Calculated properties

formula	space group	method	remark	formation enthalpy [eV per atom]
CsRbSiBrI5	Imm2, no. 44	DFT-LDA	doubtful: it includes the strain energy of another functional's geometry	-1.25
ordered BiNbTe1.5Se2.5	Pm, no. 6	DFT-LDA	doubtful: it includes the strain energy of another functional's geometry	-0.37
TiGeSi	C2/c, no. 15	RPBE	doubtful: it includes the strain energy of another functional's geometry	-0.39
ordered Na0.5Li0.5Ta0.5Nb0.5O3	R3, no. 146	SevenNet-0 (machine-learned potential)	-	-2.57